Crystal	Symmetry	Case	Method	Remark	Result
short-circuited metal-ferroelectric-metal capacitor with (001)-oriented Pca21 Hf0.5Zr0.5O2 and RuAl(110) electrodes	-	8 cation planes thick, ordered alloy, CsCl-type RuAl strained to fit the film, abrupt single-domain model, polarization counted from cubic fluorite, polarized from bottom to top, with one O vacancy in the outermost layer at the bottom interface, one per 79 Å², neutral cell, planes counted from the interface that the polarization points away from	r2SCAN+rVV10	not checked against measurements	defect-induced band shift relative to the Fermi level in cation plane 1 0.03 eV; defect-induced band shift relative to the Fermi level in cation plane 2 -0.07 eV; defect-induced band shift relative to the Fermi level in cation plane 3 -0.06 eV; defect-induced band shift relative to the Fermi level in cation plane 4 -0.05 eV; defect-induced band shift relative to the Fermi level in cation plane 5 -0.04 eV; defect-induced band shift relative to the Fermi level in cation plane 6 -0.03 eV
C(CH3)CH2CH2CH2CHCH ring adsorbed on Mo(110)	-	-	rev-vdW-DF2	this method missed its lab check	formation energy (against CH4(g) and H2(g)) 4.31 eV
t-HfO2 (001) slab in vacuum (P42/nmc, 6 cation layers)	-	indexed on a 3.6 × 3.6 × 5.2 Å cell, bare	r2SCAN+rVV10	not checked against measurements	mean cation Bader charge in cation layer 1 (counted from the surface, mean of both faces) 2.59 e; mean cation Bader charge in cation layer 2 (counted from the surface, mean of both faces) 2.65 e; mean cation Bader charge in cation layer 3 (counted from the surface, mean of both faces) 2.66 e
ordered Ge0.25Si0.75	P-4m2, no. 115	Pd in an interstitial position (Pd_{i}), an ordered alloy, in the growth that favours it most, with chemical potentials relative to the elements of -1.02 eV for Pd	r2SCAN with HSE06 band edges	a lower state may be missing; the defect may not keep this charge in a larger cell; not checked against measurements	formation energy with Fermi level at valence band top (charge +2) 2.46 eV; formation energy with Fermi level at valence band top (charge +1) 2.11 eV
O_Se defect in a free-standing InSe monolayer	-	-	HSE06	not checked against measurements	formation energy when neutral (from O2 gas and solid Se) -0.67 eV
amorphous InGaZnO4 surface with an OH density of 6.9 nm⁻²	-	etch step *Ga + *OH + HBr(g) → *Ga-Br + H2O(g) (HBr turning OH into H2O, with its Br going to Ga), 1.16 nm² cell	RPBE//r2SCAN+rVV10	not checked against measurements; no saddle was found; one patch of a glass that a learned potential made; the barrier from the intact adsorbed state is unknown; the surface is metastable, as it has a lower form	overall barrier (largest rise from any state to a later one, desorption included) 0.33 eV
Si	-	B–Si complex (B_{Si}–Si_{i}), charge 0, spin 1/2, about Cs symmetry, nucleus: Si with 1 B at 2.02 Å and 3 Si at 2.35 to 2.38 Å, 2.02 Å from the atom with the most spin	HSE06	this charge is never the stable one; the isotropic part lacks core polarization	isotropic ²⁹Si hyperfine coupling a -20.7 MHz; axial ²⁹Si hyperfine coupling b (A∥ = a + 2b) -0.88 MHz
bare ruthenium(0001)	-	acetic acid adsorbed, 1.01 nm² cell	optB88-vdW//r2SCAN+rVV10	not checked against measurements	molecular adsorption energy (negative if bound) -0.95 eV
amorphous silicon nitride with excess silicon and 13 at.% incorporated H (SiN:H, simulated as Si52N56H16)	-	reaction Si-Si + HF → Si-F + H-Si of one molecule with one Si-Si bond, at one 2.34 Å bond picked as typical, with the attacked Si bonded to 3 N and 1 Si, and the leaving Si to 3 N and 1 Si at angles of 94°, 101° and 129° to the bond, at the transition state	r2SCAN+rVV10	the glass is a bond-switching model; other bonds change too; the highest of 2 saddles	imaginary wavenumber with the rest of the glass held still 1119 cm-1; distance from the attacked Si to the leaving Si 2.60 Å; distance from the attacked Si to the molecule's F 2.55 Å; distance from the molecule's F to the transferred H 1.29 Å; distance from the leaving Si to the transferred H 1.87 Å
Ir(111) slab with a p(2×2) array of O adatoms in threefold fcc positions (¼ monolayer)	-	surface Ir atom (bonded to O and 9 Ir, and to Cl of the adsorbate; 1.2 Å below the adsorbate-free surface's top heavy atom; one of 3 alike) beside reacted ClF3 (split into Cl (on Ir) and 3 × F (on Ir)), coverage 0.98 per nm²	PBEsol ΔSCF on r2SCAN+rVV10 geometries	its lab check passed, but had no case like this; other products may be lower	core-level Ir 4f7/2 binding energy (from the Fermi level, calibrated to one measured line) 60.81 eV; core-level Ir 4f7/2 binding-energy shift (relative to the substrate's own line) 0.00 eV
splitting of the germanium–hydrogen bond of GeH(SiH3)(OH)–H (a cluster mimicking SiGe) by HF dissolved in water	-	3 further explicit waters, etchant at 1 mol/L, associative path	ωB97M-V/C-PCM//B3LYP-D4	this method missed its lab check	Gibbs energy of the reactant complex relative to the separated reactants (25 °C) 19.9 kJ/mol; Gibbs energy of the first transition state relative to the separated reactants (Ge-F forms and 4 H transfers, 25 °C) 68.7 kJ/mol; Gibbs energy of the intermediate relative to the separated reactants (adduct, 25 °C) 4.6 kJ/mol; Gibbs energy of the second transition state relative to the separated reactants (Ge-H breaks and 4 H transfers, 25 °C) 132.2 kJ/mol; Gibbs energy of the product complex relative to the separated reactants (25 °C) -10.8 kJ/mol
amorphous SiO2 surface with an OH density of 4.1 nm⁻²	-	reaction OH* + EtOH → OEt* + H2O (EtOH = ethanol), 1.45 nm² cell	rev-vdW-DF2//r2SCAN+rVV10	not checked against measurements; one patch of a glass that a learned potential made; the gaseous product is hardly bound there; the slab has a lower form	reaction energy (from the separated reactants to the adsorbed products) -0.14 eV